{"compound": "Co3NiSiSn", "space_group": "P3m1", "method": "GGA-PBEsol", "magnetic moment [Bohr magnetons per atom]": 0.3}